DFT results

La3Ni2Pt7 intermetallic (R-3m) / r2SCAN meta-GGA / electrons per atom (filled shells, La 5d) 2.1 / band centre from the Fermi level (filled shells, La 5d) -3.33 eV / electrons per atom (filled shells, La 4f) 0.2 / band centre from the Fermi level (filled shells, La 4f) -2.45 eV / electrons per atom (filled shells, Ni 3d) 8.8 / band centre from the Fermi level (filled shells, Ni 3d) -1.75 eV
SnIr3Te5 (tin iridium telluride) (P2/m) / r2SCAN meta-GGA / electrons per atom (filled shells, Te 5s) 1.8 / band centre from the Fermi level (filled shells, Te 5s) -12.81 eV / electrons per atom (filled shells, Te 5p) 4.0 / band centre from the Fermi level (filled shells, Te 5p) -4.76 eV
CsFeOsO6 (P312) / r2SCAN+U / electrons per atom (filled shells, O 2p) 4.8 / band centre from the valence band top (filled shells, O 2p) -2.83 eV
Pb6B10O21 (P-1) / r2SCAN meta-GGA / electrons per atom (filled shells, Pb 6s) 1.8 / band centre from the valence band top (filled shells, Pb 6s) -5.39 eV / electrons per atom (filled shells, Pb 6p) 0.9 / band centre from the valence band top (filled shells, Pb 6p) -3.11 eV / electrons per atom (filled shells, B 2p) 1.1 / band centre from the valence band top (filled shells, B 2p) -5.62 eV